Task: estimate the LDA on PBEsol geometries result for Cl randomly substituted for N in hexagonal NTa in P6̄m2 (5.9 per 100 lattice sites, or 12% of the N sites).
Answer: density of states at the Fermi level 0.27 states/(eV atom)

Task: estimate the r2SCAN meta-GGA result for a suspended (100)-oriented film, 0.72 nm in thickness, of cubic AlNi in Pm3̄m (5 atomic layers, both faces Al-terminated, with 6.1 H atoms/nm² adsorbed in an ordered layer on the top face).
Answer: density of states at the Fermi level (per atom of the conductor) 0.311 states/(eV atom)

Q: What does r2SCAN meta-GGA give for a suspended (010)-oriented film, 0.17 nm in thickness, of orthorhombic NiSi in Pnma (1 atomic layer) (remark: as cut, the layer is separate chains rather than a bonded sheet; partly reconstructed from the ideal cut)?
A: The density of states at the Fermi level is 0.561 states/(eV atom).

Task: estimate the r2SCAN meta-GGA result for an unsupported Ø 1.19 nm nanowire with [111] axial orientation, made of cubic W in Im3̄m (19 atoms per repeat).
Answer: density of states at the Fermi level 0.855 states/(eV atom)

Task: estimate the r2SCAN on PBEsol geometries result for Y randomly substituted for Al in cubic Al₂Y in Fd3̄m (5.9 per 100 lattice sites, or 9% of the Al sites).
Answer: density of states at the Fermi level 0.53 states/(eV atom)

Task: estimate the r2SCAN meta-GGA result for a free-standing 5.07 nm thick (111) film of Al in Fm-3m (22 atomic layers).
Answer: density of states at the Fermi level 0.363 states/(eV atom)

Q: What does r2SCAN on PBEsol geometries give for P randomly substituted for Rh in cubic Rh in Fm3̄m (2.9 per 100 lattice sites)?
A: The density of states at the Fermi level is 1.1 states/(eV atom).

Q: What does LDA on PBEsol geometries give for anti-site disordering in tetragonal Al₂Cu in I4/mcm (long-range order parameter 0.74, where 1 is ordered and 0 random)?
A: The density of states at the Fermi level is 0.33 states/(eV atom) and the energy above the perfect crystal is 0.071 eV/atom.

Q: What does r2SCAN on rescaled PBEsol geometries give for an unsupported Ø 1.27 nm nanowire with [100] axial orientation, made of cubic AlCo in Pm3̄m (32 atoms per repeat, as Al16Co16) (remark: another spin state competes)?
A: The density of states at the Fermi level is 0.362 states/(eV atom).

Task: estimate the GGA-PBEsol result for randomly placed O atoms on N sites in W2N in I41/amd (3.1 per 100 lattice sites, or 9% of the N sites).
Answer: density of states at the Fermi level 0.57 states/(eV atom)

Task: estimate the RPBE on rescaled r2SCAN geometries result for a suspended (101̄0)-oriented film, 0.94 nm in thickness, of hexagonal Ru in P6₃/mmc (8 atomic layers, both faces Ru-terminated and cut 0.78 Å above the next layer) (remark: functionals differ widely on its moments).
Answer: density of states at the Fermi level 1.33 states/(eV atom)

Q: What does PBEsol + non-self-consistent spin-orbit coupling on rescaled r2SCAN geometries give for an unsupported Ø 0.58 nm nanowire with [100] axial orientation, made of cubic AlRh in Pm3̄m (6 atoms per repeat, as Al3Rh3)?
A: The density of states at the Fermi level is 0.642 states/(eV atom).

Q: What does PBEsol on rescaled r2SCAN geometries give for an unsupported Ø 1.47 nm nanowire with [100] axial orientation, made of cubic AlIr in Pm3̄m (38 atoms per repeat, as Al19Ir19)?
A: The density of states at the Fermi level is 0.363 states/(eV atom).

Task: estimate the RPBE on rescaled r2SCAN geometries result for a free-standing 1.02 nm thick (100) film of Al3Sc in Pm-3m (5 atomic layers, both faces Al-terminated, with 6 F atoms/nm² adsorbed in an ordered layer on the top face).
Answer: density of states at the Fermi level (per atom of the conductor) 0.548 states/(eV atom)

Task: estimate the PBEsol on rescaled r2SCAN geometries result for a suspended (110)-oriented film, 1.39 nm in thickness, of cubic Cu in Fm3̄m (11 atomic layers).
Answer: density of states at the Fermi level 0.281 states/(eV atom)

Q: What does PBEsol + non-self-consistent spin-orbit coupling on rescaled r2SCAN geometries give for a free-standing 0.82 nm thick (110) film of RuSi in Pm-3m (4 atomic layers)?
A: The density of states at the Fermi level is 0.377 states/(eV atom).

Task: estimate the LDA on PBEsol geometries result for structurally amorphous Co₆₅Al₃₅ (melt-quenched, begun with parallel moments) (remark: one sample is partly crystalline; a learned potential made the glass).
Answer: density of states at the Fermi level 1.2 states/(eV atom)

Q: What does LDA on PBEsol geometries give for anti-site disordering in tetragonal Al₃Ru₂ in I4/mmm (long-range order parameter 0.90, where 1 is ordered and 0 random) (remark: run without spin, though such a defect may be magnetic)?
A: The density of states at the Fermi level is 0.38 states/(eV atom) and the energy above the perfect crystal is 0.085 eV/atom.

Q: What does PBEsol + non-self-consistent spin-orbit coupling on rescaled r2SCAN geometries give for a suspended (112̄0)-oriented film, 1.78 nm in thickness, of hexagonal MoP in P6̄m2 (11 atomic layers) (remark: functionals differ widely on its moments)?
A: The density of states at the Fermi level is 0.786 states/(eV atom).

Q: What does r2SCAN meta-GGA give for an unsupported Ø 0.62 nm nanowire with [001] axial orientation, made of orthorhombic RhSi in Pnma (14 atoms per repeat, as Rh7Si7)?
A: The density of states at the Fermi level is 0.156 states/(eV atom).

Q: What does PBEsol on rescaled r2SCAN geometries give for a suspended (110)-oriented film, 0.45 nm in thickness, of cubic NTi in Fm3̄m (3 atomic layers)?
A: The density of states at the Fermi level is 0.534 states/(eV atom).

Q: What does RPBE on rescaled r2SCAN geometries give for a free-standing 1.5 nm diameter [110] nanowire of PtAl in P213 (84 atoms per repeat, as Al42Pt42) (remark: functionals differ widely on its moments)?
A: The density of states at the Fermi level is 0.345 states/(eV atom).

Task: estimate the RPBE on rescaled r2SCAN geometries result for a suspended (110)-oriented film, 0.21 nm in thickness, of cubic AlRu in Pm3̄m (1 atomic layer).
Answer: density of states at the Fermi level 0.890 states/(eV atom)

Task: estimate the r2SCAN meta-GGA result for an unsupported Ø 0.43 nm nanowire with [110] axial orientation, made of tetragonal AsTa in I4₁md (4 atoms per repeat, as Ta2As2) (remark: magnetic here, unlike the bulk, perhaps spuriously).
Answer: density of states at the Fermi level 0.315 states/(eV atom)

Q: What does r2SCAN on PBEsol geometries give for randomly placed interstitial O atoms in Ni2Si in Pnma (12.0 per 100 lattice sites) (remark: a cell changed shape, which a film might not allow; not fully relaxed)?
A: The density of states at the Fermi level is 0.37 states/(eV atom).

Task: estimate the r2SCAN on PBEsol geometries result for nitrogen atoms inserted at random interstitial positions in tetragonal MoSi₂ in I4/mmm (12.2 per 100 lattice sites) (remark: not fully relaxed).
Answer: density of states at the Fermi level 0.17 states/(eV atom)

Task: estimate the r2SCAN on PBEsol geometries result for P randomly substituted for Ta in cubic Ta in Im3̄m (12.0 per 100 lattice sites) (remark: the lattice partly rebuilt itself on relaxing).
Answer: density of states at the Fermi level 0.81 states/(eV atom)

Task: estimate the LDA on PBEsol geometries result for randomly placed Zr vacancies in Al3Zr in I4/mmm (D023 structure, 2.9 per 100 lattice sites, or 12% of the Zr sites).
Answer: density of states at the Fermi level 0.28 states/(eV atom)

Q: What does PBEsol + non-self-consistent spin-orbit coupling on rescaled r2SCAN geometries give for a suspended (110)-oriented film, 1.34 nm in thickness, of cubic Mo in Im3̄m (6 atomic layers)?
A: The density of states at the Fermi level is 0.779 states/(eV atom).

Task: estimate the RPBE on rescaled r2SCAN geometries result for a suspended (111)-oriented film, 1.84 nm in thickness, of cubic CoSi₂ in Fm3̄m (18 atomic layers, both faces Si-terminated and cut 0.77 Å above the next Co layer).
Answer: density of states at the Fermi level 0.543 states/(eV atom)

Task: estimate the r2SCAN on PBEsol geometries result for H randomly substituted for C in hexagonal CW in P6̄m2 (11.8 per 100 lattice sites, or 24% of the C sites) (remark: not fully relaxed).
Answer: density of states at the Fermi level 0.32 states/(eV atom)

Q: What does PBEsol + non-self-consistent spin-orbit coupling on rescaled r2SCAN geometries give for a free-standing 0.24 nm thick (111) film of Ag in Fm-3m (1 atomic layer)?
A: The density of states at the Fermi level is 0.252 states/(eV atom).